Computed values

compound	space group	theory	result
LiFeCrF6	Cmmm	r²SCAN+U	formation energy -2.91 eV/atom
Cs2SBr6	Fm-3m	DD-RSH-CAM with spin-orbit coupling	computed DD-RSH-CAM minimum direct gap minus fundamental gap 0.19 eV